Crystal; Case; Functional; Remark; Energy relative to the favored configuration with site symmetry 1 [eV]; Mean nearest-neighbour distance of tantalum [Å]; Smallest first-neighbour distance around tantalum [Å]; Longest bond length around Ta [Å]; Ta off-centering distance [Å]; Total magnetic moment per dopant [μB]
α-Ga₂O₃ (R-3c) with 1.56 at.% of the Ga sublattice occupied by Ta (6.5×10^20 cm^-3); periodic array of neutral dopants, at the undoped r2SCAN lattice, a competing form, site symmetry 3; r2SCAN meta-GGA; not checked against measurements; 0.08; 2.012; 1.951; 2.074; 0.03; 0.50